DFT results

With r2SCAN meta-GGA, we obtain for Ba3Si4Se (space group Pnma) a formation energy of -0.92 eV/atom.